Simulation summary

corundum (alumina), V(Al)–Mg(Al) pair, charge -1, spin 1/2, about C1 symmetry, nucleus: Al with 6 O at 1.82 to 2.03 Å, 1.86 Å from the atom with the most spin
functional: DD-PBE0 on HSE06 geometries
remark: the ground state is unsure; the isotropic part lacks core polarization
isotropic ²⁷Al hyperfine coupling a: -19.3 MHz
axial ²⁷Al hyperfine coupling b (A∥ = a + 2b): 1.35 MHz

2H-aluminum nitride, C(Al), charge +2, spin 1/2, about Cs symmetry, nucleus: Al with 4 N at 1.87 to 1.90 Å, 1.9 Å from the atom with the most spin
functional: r2SCAN on HSE06 geometries
remark: the isotropic part lacks core polarization
isotropic ²⁷Al hyperfine coupling a: -25.9 MHz
axial ²⁷Al hyperfine coupling b (A∥ = a + 2b): 1.24 MHz